Calculated properties

A silver atom occupying a niobium lattice site in NbAl3 intermetallic (I4/mmm, No. 139) (rich limits set by the pure elements or spontaneous vacancies, ignoring other compounds) was studied in PBEsol on r²SCAN geometries (remark: not checked against measurements), where its defect formation energy of dissolved Ag, Nb-rich chemical potentials, bulk Ag reference equals 2.31 eV and its defect formation energy of dissolved Ag, Al-rich chemical potentials, bulk Ag reference equals 0.61 eV.
Within r²SCAN+rVV10 on rescaled r²SCAN geometries, F bound to the Mo vacancy in molybdenum carbide Mo2C (Pbcn, No. 60) (F next to 3 Mo and 1 C, including the vacancy's formation, F taken from HF with release of H2, removed Mo referred to the pure element) (remark: not checked against measurements) is found to have an E_sol (no ZPE) of 3.37 eV and a zero-point-corrected dissolution energy (zero-point term from r²SCAN) of 3.31 eV.
Within r²SCAN, P bound to the Mo vacancy in Mo3Al intermetallic (Pm-3n, No. 223) (P next to 11 Mo and 1 Al, one Al atom moved from its own site to a site of Mo, including the vacancy's formation, P taken from PH3 with release of H2, removed Mo referred to the pure element) (remark: not checked against measurements) is found to have an E_sol (no ZPE) of 0.88 eV and a solution energy E_sol including zero-point energy of 0.68 eV.
Within r²SCAN, Li on Ti's site in Ti2CN (I41/amd) (an ordered alloy) (remark: not checked against measurements) is found to have a heat of solution of lithium (references: bulk Li and bulk Ti) of 3.06 eV.
One HCl molecule in amorphous GeS2 (at one cell's lowest site, centred 2.92 Å from the nearest atom of the undisturbed glass, closest contact H to S 2.12 Å) was studied in r²SCAN+rVV10 (remark: not checked against measurements; a learned potential made the glass; for the intact gas, which may also react with the glass), where its binding energy of the dissolved species in the host (free gas as zero, negative if bound) equals -0.36 eV and its zero-point energy correction to the solution energy equals 0.04 eV.
Within r²SCAN+rVV10 on rescaled r²SCAN geometries, chlorine in an interstitial position in tungsten nitride WN (Pm-3m, No. 221) (most stable site, Cl takes a site of N and pushes that atom out, Cl next to 4 W and 8 N, host N displaced off the lattice sites, Cl taken from Cl2 gas) (remark: not checked against measurements; the lowest interstitial has a host atom off its site, which may take a high barrier to reach; in the undisturbed crystal it would dissolve less, bind to vacancies much more strongly and perhaps move faster) is found to have an E_sol (no ZPE) of 2.83 eV and a zero-point-corrected dissolution energy (zero-point term from r²SCAN) of 2.88 eV.
Ar bound to the N vacancy in tantalum nitride Ta2N (P-31m, No. 162) (the lowest of the inequivalent N sites, Ar next to 4 Ta and 2 N, host Ta displaced off the lattice sites, including the vacancy's formation, Ar taken from Ar gas, removed N referred to the pure element) was studied in r²SCAN+rVV10 on rescaled r²SCAN geometries (remark: not checked against measurements), where its E_sol (no ZPE) equals 13.97 eV and its zero-point-corrected dissolution energy (zero-point term from r²SCAN) equals 14.02 eV.
Within optB86b-vdW on r²SCAN geometries, a chromium atom occupying a silicon lattice site in titanium silicide TiSi2 (Cmcm, No. 63) (the lowest of the inequivalent sites, rich limits set by the pure elements or spontaneous vacancies, ignoring other compounds) (remark: not checked against measurements) is found to have a defect formation energy of dissolved Cr, Ti-rich chemical potentials, bulk Cr reference of 0.43 eV and a defect formation energy of dissolved Cr, Si-rich chemical potentials, bulk Cr reference of 1.28 eV.
Within PBEsol on r²SCAN geometries, Os on C's site in W2C (P-31m) (the lowest of the inequivalent sites, rich limits set by the pure elements or spontaneous vacancies, ignoring other compounds) (remark: not checked against measurements) is found to have a defect formation energy of dissolved Os, W-rich chemical potentials, bulk Os reference of 5.19 eV and a defect formation energy of dissolved Os, C-rich chemical potentials, bulk Os reference of 5.39 eV.
Within PBEsol on rescaled r²SCAN geometries, F bound to the Si vacancy in nickel silicide NiSi2 (Fm-3m, No. 225) (F next to 1 Si and 1 Ni, including the vacancy's formation, F taken from F2 gas, removed Si referred to the pure element) (remark: not checked against measurements) is found to have an E_sol (no ZPE) of -0.65 eV and a zero-point-corrected dissolution energy (zero-point term from r²SCAN) of -0.62 eV.
A cadmium atom occupying a nickel lattice site in Ni2Al3 intermetallic (P-3m1, No. 164) was studied in optB86b-vdW on r²SCAN geometries (remark: not checked against measurements), where its heat of solution of cadmium (references: bulk Cd and bulk Ni) equals 2.55 eV.
A calcium atom occupying an aluminum lattice site in RuAl intermetallic (Pm-3m, No. 221) (rich limits set by the pure elements or spontaneous vacancies, ignoring other compounds) was studied in PBEsol on r²SCAN geometries (remark: not checked against measurements), where its defect formation energy of dissolved Ca, Ru-rich chemical potentials, bulk Ca reference equals 2.26 eV and its defect formation energy of dissolved Ca, Al-rich chemical potentials, bulk Ca reference equals 3.51 eV.
Pd on Ti's site in Ti (P63/mmc) was studied in PBEsol on r²SCAN geometries (remark: not checked against measurements), where its dissolution energy of Pd, referenced to bulk Pd equals -0.92 eV.
A titanium atom occupying a zirconium lattice site in zirconium carbide ZrC (Fm-3m, No. 225) (rich limits set by the pure elements or spontaneous vacancies, ignoring other compounds) was studied in PBEsol on r²SCAN geometries (remark: not checked against measurements), where its defect formation energy of dissolved Ti, Zr-rich chemical potentials, bulk Ti reference equals -0.32 eV and its defect formation energy of dissolved Ti, C-rich chemical potentials, bulk Ti reference equals -1.29 eV.
Cl bound to the O vacancy in iridium oxide IrO2 (P4_2/mnm, No. 136) (Cl next to 3 Ir and 5 O, including the vacancy's formation, Cl taken from Cl2 gas, removed O referred to the pure element) was studied in r²SCAN+rVV10 on rescaled r²SCAN geometries (remark: not checked against measurements), where its E_sol (no ZPE) equals 3.03 eV and its zero-point-corrected dissolution energy (zero-point term from r²SCAN) equals 3.08 eV.
Within PBEsol on r²SCAN geometries, Sb on Nb's site in NbB2 (P6/mmm) (remark: not checked against measurements) is found to have a heat of solution of antimony (references: bulk Sb and bulk Nb) of 7.39 eV.
Interstitial Br in RhAl (Pm-3m) (most stable site, Br next to 2 Al and 4 Rh, Br taken from HBr with release of H2) was studied in r²SCAN (remark: not checked against measurements; the small cell strains the interstitial, raising its energy), where its E_sol (no ZPE) equals 10.01 eV and its solution energy E_sol including zero-point energy equals 10.03 eV.
Within optB86b-vdW on r²SCAN geometries, a gallium atom occupying a titanium lattice site in Ti3SiC2 (P6_3/mmc, No. 194) (the lowest of the inequivalent sites) (remark: not checked against measurements) is found to have a heat of solution of gallium (references: bulk Ga and bulk Ti) of 3.80 eV.
A germanium atom occupying a titanium lattice site in titanium silicide Ti5Si3 (P6_3/mcm, No. 193) (the lowest of the inequivalent sites) was studied in PBEsol on r²SCAN geometries (remark: not checked against measurements), where its heat of solution of germanium (references: bulk Ge and bulk Ti) equals 1.94 eV.
Within PBEsol on r²SCAN geometries, an yttrium atom occupying an iridium lattice site in iridium silicide IrSi (Pnma, No. 62) (rich limits set by the pure elements or spontaneous vacancies, ignoring other compounds) (remark: not checked against measurements) is found to have a defect formation energy of dissolved Y, Ir-rich chemical potentials, bulk Y reference of 1.17 eV and a defect formation energy of dissolved Y, Si-rich chemical potentials, bulk Y reference of -0.29 eV.
A scandium atom occupying a zirconium lattice site in zirconium boride ZrB2 (P6/mmm, No. 191) was studied in optB86b-vdW on r²SCAN geometries (remark: not checked against measurements; may not be converged with the cell's size), where its heat of solution of scandium (references: bulk Sc and bulk Zr) equals 0.05 eV.
A beryllium atom occupying a molybdenum lattice site in molybdenum silicide MoSi2 (I4/mmm, No. 139) (rich limits set by the pure elements or spontaneous vacancies, ignoring other compounds) was studied in r²SCAN (remark: not checked against measurements; may not be converged with the cell's size), where its defect formation energy of dissolved Be, Mo-rich chemical potentials, bulk Be reference equals 4.19 eV and its defect formation energy of dissolved Be, Si-rich chemical potentials, bulk Be reference equals 2.78 eV.
Ar trapped at a vacancy of Ta in TaN (P-62m) (the lowest of the inequivalent Ta sites, Ar next to 3 N and 1 Ta, including the vacancy's formation, Ar taken from Ar gas, removed Ta referred to the pure element) was studied in RPBE on rescaled r²SCAN geometries (remark: not checked against measurements), where its E_sol (no ZPE) equals 8.92 eV and its zero-point-corrected dissolution energy (zero-point term from r²SCAN) equals 8.98 eV.
A bismuth atom occupying an aluminum lattice site in AuAl2 intermetallic (Fm-3m, No. 225) (rich limits set by the pure elements or spontaneous vacancies, ignoring other compounds) was studied in optB86b-vdW on r²SCAN geometries (remark: not checked against measurements), where its defect formation energy of dissolved Bi, Au-rich chemical potentials, bulk Bi reference equals 1.29 eV and its defect formation energy of dissolved Bi, Al-rich chemical potentials, bulk Bi reference equals 1.95 eV.
Within r²SCAN, Be on C's site in NbC (Fm-3m) (remark: not checked against measurements) is found to have a defect formation energy of dissolved Be, carbon chemical potential from diamond, Be from its bulk of 1.70 eV.
One triplet O2 molecule in vitreous CaMgSi2O6 (at one cell's lowest site, centred 2.75 Å from the nearest atom of the undisturbed glass, closest contact O to Mg 2.72 Å) was studied in r²SCAN on r²SCAN+rVV10 geometries (remark: not checked against measurements; a learned potential made the glass; the search can miss sites where the gas takes an electron or reacts), where its binding energy of the dissolved species in the host (free gas as zero, negative if bound) equals -0.08 eV.
Within r²SCAN+rVV10 on rescaled r²SCAN geometries, F bound to the B vacancy in hafnium boride HfB2 (P6/mmm, No. 191) (F next to 3 Hf and 4 B, including the vacancy's formation, F taken from F2 gas, removed B referred to the pure element) (remark: not checked against measurements) is found to have an E_sol (no ZPE) of 2.71 eV and a zero-point-corrected dissolution energy (zero-point term from r²SCAN) of 2.77 eV.
Within r²SCAN, a gold atom occupying a boron lattice site in tantalum boride TaB2 (P6/mmm, No. 191) (remark: not checked against measurements; the ideal crystal is unstable in this method) is found to have a heat of solution of gold (references: bulk Au and bulk B) of 4.21 eV.
Within RPBE on rescaled r²SCAN geometries, interstitial F in ZrSi2 (Cmcm) (most stable site, F next to 1 Si and 1 Zr, F taken from HF with release of H2) (remark: not checked against measurements) is found to have an E_sol (no ZPE) of 2.40 eV and a zero-point-corrected dissolution energy (zero-point term from r²SCAN) of 2.36 eV.
Iron in an interstitial position in vanadium aluminum carbide V2AlC (P6_3/mmc, No. 194) was studied in RPBE on r²SCAN geometries (remark: not checked against measurements), where its dissolution energy of Fe, referenced to bulk Fe equals 2.81 eV.
One Ar atom in vitreous Ta3N5 (at one cell's lowest site, centred 2.13 Å from the nearest atom of the undisturbed glass, closest contact Ar to N 2.63 Å) was studied in r²SCAN+rVV10 (remark: not checked against measurements; a learned potential made the glass), where its binding energy of the dissolved species in the host (free gas as zero, negative if bound) equals 1.40 eV and its zero-point energy correction to the solution energy equals 0.03 eV.
Ga on Si's site in Ni3Si (Pm-3m) was studied in r²SCAN (remark: not checked against measurements), where its heat of solution of gallium (references: bulk Ga and bulk Si) equals 0.60 eV.